{"formula": "Al-Ag compound Al3Ag", "case": "(111)-cut slab, about 9 Å thick, with In for the outermost Ag", "xc": "DFT-PBE", "work function [eV]": 4.0}
{"formula": "Li-Ir compound LiIr", "sg": "No. 187", "case": "(11-20) face, 7.9 Å film", "xc": "DFT (LDA)", "work function [eV]": 3.5}
{"formula": "zirconium", "case": "(0001)-cut slab, about 8 Å thick, with Ta for the outermost Zr", "xc": "DFT-PBE", "work function [eV]": 4.3}
{"formula": "Fe3NiSi2 (iron nickel silicide)", "sg": "No. 38", "case": "(0 1 0) face, 7.8 Å film", "xc": "DFT-PBEsol", "work function [eV]": 4.8}
{"formula": "ThReB4 (thorium rhenium boride)", "sg": "No. 65", "case": "(0 1 0) face, 14.3 Å film", "xc": "DFT-PBEsol", "work function [eV]": 3.2}
{"formula": "NbZn3", "case": "(111) film, about 9 Å thick, with Ag for the outermost Zn", "xc": "DFT-PBE", "work function [eV]": 4.5}
{"formula": "HfTiNbN3 (hafnium titanium niobium nitride)", "sg": "No. 107", "case": "(1 1 0) face, 4.4 Å film", "xc": "DFT-PBEsol", "work function [eV]": 3.0}
{"formula": "PtSeTe", "sg": "No. 156", "case": "two-dimensional crystal, 4 layers", "xc": "DFT (LDA)", "remark": "doubtful", "work function [eV]": 5.5}